Compound, Functional, Remark, Areal resistance [fΩ m²], Average electron reflection coefficient [%], Conductance per area from the Landauer formula [×10¹⁵ S/m²]
Σ73 (981)[-111] symmetric tilt grain boundary in fcc Al, LAK + Landauer transport, the same calculation in r2SCAN missed its lab check; a lower structure may exist; may depend on the cell's size, 0.231, 23.7, 1.022